## RaEuCuFeO5 (P4mm)
r²SCAN+U results
maximum local spin magnetic moment μ_spin within a sphere: 6.02 Bohr magnetons

## FeSnF6 (No. 2)
HSE06 results
largest magnitude of the magnetisation integrated over one Fe-centred atomic sphere: 3.50 Bohr magnetons

## C13H9N3O2 (No. 4)
r²SCAN+rVV10 results
stiffness coefficient c44: 7.1 GPa
stiffness coefficient c55: 9.6 GPa
stiffness coefficient c66: 6.0 GPa
stiffness coefficient c15: 0.2 GPa
stiffness coefficient c25: 1.4 GPa
stiffness coefficient c35: 2.9 GPa

## Te2Br (ditellurium bromide) (No. 8)
r²SCAN+rVV10 results
effective mass of holes in the [10−1] direction: 1.2 mₑ
effective hole mass at right angles to that direction: 0.46 mₑ